First-principles data

| Crystal | Space group | Case | Functional | Remark | Result |
|---|---|---|---|---|---|
| wurtzite GaAs | P63mc | - | CHGNet 0.3.0 (machine-learned potential) | - | min. optical phonon freq. at Γ (imag. as negative) 23.89 cm⁻¹ |
| Lu3PbS4 | Pm-3m | - | r²SCAN | - | min. optical phonon freq. at Γ (imag. as negative) 34.36 cm⁻¹ |
| NaLiHfMoO6 | R3 | - | PET-MAD-S 1.6+D3(BJ) (machine-learned potential) | - | min. optical phonon freq. at Γ (imag. as negative) 127.4 cm⁻¹ |
| K2MgZnH6 | Fm-3m | - | PET-OMat-S (machine-learned potential) | - | min. optical phonon freq. at Γ (imag. as negative) 140.7 cm⁻¹ |
| B2NP | R3m | (0001) plane strained biaxially by +2%, remaining dimensions unchanged | GGA-PBE | - | min. optical phonon freq. at Γ (imag. as negative) 300.3 cm⁻¹ |
| cuprite red copper oxide | - | applied [001]–[110] shear of +1.5% | PET-OMat-S (machine-learned potential) | - | min. optical phonon freq. at Γ (imag. as negative) 36.98 cm⁻¹ |
| Ti2Pt2GeSi | R3m | - | MACE-MPA-0 (machine-learned potential) | - | min. optical phonon freq. at Γ (imag. as negative) 81.11 cm⁻¹ |
| FeSi-type ruthenium monosilicide | P2_13 | (001) biaxial strain, ε = +1% | GGA-PBEsol | - | min. optical phonon freq. at Γ (imag. as negative) 161.1 cm⁻¹ |
| Ru5Co3Ni2 | Cmmm | - | MACE-MPA-0 (machine-learned potential) | - | min. optical phonon freq. at Γ (imag. as negative) 99.76 cm⁻¹ |
| Ba4SrZr5O15 | Cmmm | - | GGA-PBE | - | min. optical phonon freq. at Γ (imag. as negative) -66.01 cm⁻¹ |
| tantalum(IV) selenide | - | nanosheet, uniaxial strain of -1% in the sheet plane, transverse to the shortest primitive vector | GGA-PBEsol | - | min. optical phonon freq. at Γ (imag. as negative) 135.0 cm⁻¹ |
| WMo3S8 | Pmm2 | - | GFN1-xTB (tight binding) | doubtful: it relaxed to a cell whose proportions differ from the given one's by over 8% | min. optical phonon freq. at Γ (imag. as negative) 21.96 cm⁻¹ |
| lead(IV) fluoride | I4/mmm | lattice parameters set to SnF4 values | PBE+D3(BJ) | - | min. optical phonon freq. at Γ (imag. as negative) 19.40 cm⁻¹; ⟨ε_∞⟩ 3.010; isotropically averaged refractive index n(λ → ∞) 1.735 |
| WMo3N4 | P3m1 | 12% unlike-species pairs, P3m1 ordering | PET-OMat-S (machine-learned potential) | - | min. optical phonon freq. at Γ (imag. as negative) 56.97 cm⁻¹ |
| Hf2Zr2SnO10 | R-3m | - | MACE-MPA-0 (machine-learned potential) | - | min. optical phonon freq. at Γ (imag. as negative) 71.00 cm⁻¹ |
| WTeO6 | R-3 | (0001) biaxial strain, ε = +1% | GGA-PBE | - | min. optical phonon freq. at Γ (imag. as negative) 153.5 cm⁻¹; ⟨ε_∞⟩ 6.032; isotropically averaged refractive index n(λ → ∞) 2.456; double refraction (n_e − n_o) 0.049 |